Simulation summary

Q: What does hybrid DFT (HSE06) give for Co2SbAsSe2 in P21?
A: The formation energy from the elements is -0.34 eV/atom.

Q: What does hybrid DFT (HSE06) give for Mo4WRu in P4/mmm (remark: doubtful: it includes the strain energy of another functional's geometry)?
A: The formation energy from the elements is 0.12 eV/atom.

Task: estimate the SCAN+rVV10 result for Cs2HgGeSe4 in I-42m.
Answer: formation energy from the elements -0.80 eV/atom

Task: estimate the DFT (PBEsol) result for Li4CuNF2 in Immm, #71.
Answer: formation energy from the elements -1.47 eV/atom